When interstitial N in a stack of monoclinic HfO2(001) between Ti3AlC(001) electrodes (in the electrode's outer plane at interface 1, 7.5×10¹³ per cm²) is calculated with DFT-HSE06 (remark: one site in one model; run without spin; not checked against measurements), the formation energy at the electrode's Fermi level (against N2 molecules) is -2.63 eV. We ran DFT-r2SCAN on O interstitial in an W(110)-electroded amorphous Al$_{2}$O$_{3}$ stack (1.5 Å from the outermost electrode layer at interface 2, areal density 8.8×10¹³ cm⁻²) (remark: one site in one model; not checked against measurements) and found that its formation energy at the electrode's Fermi level (against O2 molecules) is -4.34 eV. When interstitial N in a stack of amorphous Al2O3 between TaN(001) electrodes with 4.8 more O per nm² (in the electrode's outer plane at interface 1, 8.0×10¹³ per cm²) is calculated with LAK (remark: one site in one model; not checked against measurements), the formation energy at the electrode's Fermi level (against N2 molecules) is 1.16 eV. We ran DFT-PBEsol on Si on Hf's site in a stack of monoclinic HfO$_{2}$(010) between Mo(110) electrodes (2.9 Å from the outermost electrode layer at interface 1, site with 1 Mo + 5 O nearest neighbours, areal density 9.4×10¹³ cm⁻²) (remark: one site in one model; includes another atom's leaving its site; not checked against measurements) and found that its formation energy at the electrode's Fermi level (against Si and hcp Hf) is 2.91 eV. When N on O's site in a stack of monoclinic HfO2(001) between TaC(001) electrodes (2.1 Å from the electrode's outer plane at interface 1, at a site bonded to 2 Hf + 1 Ta, 7.5×10¹³ per cm²) is calculated with DFT-PBEsol (remark: one site in one model; not checked against measurements), the formation energy at the electrode's Fermi level (against N2 molecules and O2 molecules) is 3.12 eV. When interstitial N in a metal/insulator/metal stack of amorphous HfO$_{2}$ between W(110) electrodes, with 6.2 more O per nm² (1.3 Å from the outermost electrode layer at interface 1, areal density 8.8×10¹³ cm⁻²) is calculated with DFT-r2SCAN (remark: one site in one model; includes a wider rearrangement of the stack; not checked against measurements), the formation energy at the electrode's Fermi level (against N2 molecules) is -1.79 eV. When C_O in orthorhombic Hf$_{0.5}$Zr$_{0.5}$O$_{2}$ between TiN(111) electrodes with 5.6 extra O per nm² (1.4 Å from the outermost electrode layer at interface 2, site with 3 Ti + 1 Zr nearest neighbours, areal density 6.3×10¹³ cm⁻²) is calculated with DFT-r2SCAN (remark: one site in one model; not checked against measurements), the formation energy at the electrode's Fermi level (against graphite and O2 molecules) is 4.37 eV. We ran DFT-HSE06 on interstitial N in a metal/insulator/metal stack of amorphous Al$_{2}$O$_{3}$ between Mo(110) electrodes, with 6.2 more O per nm² (1.3 Å from the outermost electrode layer at interface 1, areal density 8.9×10¹³ cm⁻²) (remark: one site in one model; the defect moves or rebonds away from this site; not checked against measurements) and found that its formation energy at the electrode's Fermi level (against N2 molecules) is -2.17 eV.